- TmAgW2O8 (C2/m): DFT-HSE06 maximum directional lattice thermal conductivity κ_lat at T = 300 K (BTE with HSE06 force constants) 1.58 W m-1 K-1
- ThGeO4 (I4_1/amd), temperature: 300: DFT-HSE06 maximum directional lattice thermal conductivity κ_lat at T = 300 K (BTE with HSE06 force constants) 12.67 W m-1 K-1, HSE06-BTE average κ_lat at 300 K with no isotope scattering 11.47 W m-1 K-1, proportion of heat-carrying phonon scattering due to 4-phonon interactions at 300 K (Peierls-Boltzmann equation, HSE06 hybrid functional) 4.0 %, phonon MFP at 50% of cumulative κ_L at 300 K from the HSE06 Boltzmann transport equation 60.7 nm, a-axis lattice thermal conductivity at 300 K (BTE, HSE06) 10.81 W m-1 K-1, HSE06-BTE κ_l ∥ b at 300 K 10.81 W m-1 K-1